Simulation summary

HSE06 run on YNbSi in P4/nmm, (100) surface, 7.9 Å film finished: work function Φ = 3.73 eV
PBEsol+SOC run on B2CaCo2N in #139, (1 0 0) surface plane, thickness t = 3.4 Å finished: work function Φ = 4.14 eV
r2SCAN+SOC run on TiPd2In in P63/mmc, (10-10) surface, 7.6 Å film finished: work function Φ = 4.44 eV
HSE06 run on Ir2Rh in #71, (0 0 1) surface plane, thickness t = 8.1 Å finished: work function Φ = 4.62 eV
BEEF-vdW run on Cu2Ti3 in #139, (1 1 0) surface plane, thickness t = 8.7 Å finished: work function Φ = 4.30 eV
r2SCAN run on CaPt5Y4 in #123, (1 0 1) surface plane, thickness t = 10.2 Å finished: work function Φ = 3.65 eV
PBEsol run on W5Cr in C2/m, (100) surface, 9.3 Å film finished: work function Φ = 4.50 eV
PBEsol run on Al3CoNi2Ru2 in #160, (11-20) surface plane, thickness t = 8.2 Å finished: work function Φ = 4.87 eV
r2SCAN+SOC run on Au2CuTa in #99, (1 1 0) surface plane, thickness t = 6.1 Å finished: work function Φ = 4.64 eV
rev-vdW-DF2 run on ordered Hf0.8Ti0.2C in #87, (1 0 0) surface plane, thickness t = 7.2 Å finished: work function Φ = 3.89 eV
HSE06 run on N2TaY in #166, (10-10) surface plane, thickness t = 5.6 Å finished: work function Φ = 3.49 eV
HSE06 run on NbRh in #10, (0 0 1) surface plane, thickness t = 4.5 Å finished: work function Φ = 4.49 eV
r2SCAN run on Fe3Ni2Pt in #123, (1 1 0) surface plane, thickness t = 5.5 Å finished: work function Φ = 4.75 eV
HSE12 run on RuCoCu in P-3m1, (10-10) surface, 6.7 Å film (remark: doubtful: the run may have ended in a false, metastable or unconverged electronic or spin state) finished: work function Φ = 4.28 eV
r2SCAN run on AuHfNb in #129, (1 0 0) surface plane, thickness t = 3.4 Å finished: work function Φ = 3.79 eV
PBEsol run on MgHf2S4 in C2/m, (001) surface, 16.4 Å film finished: work function Φ = 5.16 eV